Simulation summary

When tetragonal Rb2ZnF2I2 in I4/mmm, tetragonal is calculated with PBEsol+D3(BJ), the mean electron mass is 0.38 m_e.